Calculated properties

Crystal, System, Functional, Remark, Excess normal force per unit width per face along the 6.93 Å cell edge (positive in tension) [N/m], "Surface excess stress per side of the slab, at right angles to the 6.93 Å cell axis (negative if compressive) [N/m]", Absolute excess shear stress per surface along the 6.93 Å lattice vector [N/m]
vacuum-separated HfO2 (111) slab containing 5 cation planes and constructed from the nonpolar orthorhombic structure (space group Pbcn), "Miller indices referred to a 4.9 × 5.7 × 5.2 Å cell, under -3% biaxial strain, clean surfaces", r²SCAN+rVV10, "not checked against measurements; the film left that phase as it relaxed, and what it became depends on the search", 6.20, 6.54, 3.91